First-principles data

When an interstitial iron atom in ordered ZnSe0.25S0.75 [P-43m] (ordered phase of the alloy) is calculated with r2SCAN meta-GGA, the Bader charge on Fe for defect charge state q = +3 is 1.16 e, the Bader charge on Fe for defect charge state q = +2 is 0.98 e, the Bader charge on Fe for defect charge state q = +1 is 0.66 e and the Bader charge on Fe for defect charge state q = 0 is 0.41 e.